| compound | symmetry | system | functional | remark | surface energy σ [J/m^2] |
|---|---|---|---|---|---|
| ReSeTe | F-43m | (110) surface, 9.0 Å film | DFT (PBEsol) | - | 1.20 |
| Co3 V1 Zr2 | P6<sub>3</sub>/mmc | (10-10) surface, slab thickness = 4.3 Å | DFT (PBEsol) | - | 2.51 |
| Ta2Mo | C2/m | (100) surface, 8.0 Å film | PET-OMAD-S (machine-learned potential) | - | 3.06 |
| Cr3 V1 | Cmcm | (110) surface, slab thickness = 9.3 Å | hybrid DFT (HSE06) | doubtful: it includes the strain energy of another functional's geometry | 3.60 |